First-principles data

Within r2SCAN molecular dynamics, one impact of a neutral 5 eV H atom on Si(100)-(2×1) surface with all dimers doubly occupied by H (one per dimer atom) (incident along the surface normal, on a trajectory passing 1.92 Å from the Si atom 1.2 Å below the top and 0.14 Å from the Si atom 2.5 Å below the top, substrate at 0 K, depth measured down from the topmost host atom, negative above it) (remark: one trajectory, not a mean) is found to have an E_kin,slab(t = 12.9 fs) of 0.13 eV, an E_kin,slab(t = 13.2 fs) of 0.23 eV, an E_kin,slab(t = 18 fs) of 0.69 eV, an E_kin,slab(t = 24.4 fs) of 0.47 eV, an E_kin,slab(t = 31.1 fs) of 0.25 eV and an E_kin,slab(t = 35.6 fs) of 0.26 eV.